Computed values

Task: estimate the HSE06 on r²SCAN geometries result for a Zn atom (bonded to 5 O; 3.44 Å from the defect) at an O vacancy (charge 0; the missing O was bonded to 2 Ga and 1 Zn; nearest metals Ga at 1.5 Å, Ga at 1.6 Å, Zn at 2.1 Å, Zn at 3.4 Å and Ga at 3.5 Å) in a-In–Ga–Zn–O with cation ratio In:Ga:Zn = 1:2:1 (remark: such values missed their lab check; a learned potential made the glass).
Answer: nuclear quadrupole coupling constant C_Q of ⁶⁷Zn 20.3 MHz